First-principles data

| formula | symmetry | system | method | surface energy [J m⁻²] |
|---|---|---|---|---|
| Ge$_{6}$SiC(010) surface | Cm, no. 8 | 5.6 Å film | r2SCAN | 0.94 |